HSE03 gives Sr2Mg2Au2Si3Ge (C2) a mean atomic volume of 20.8 Å³/atom.

DFT-PBEsol gives WRh (P4/nmm) a computed E_gap of 0.00 eV. In the lab, WRh (phase not stated) shows a band gap of 0 eV (a metal, no gap).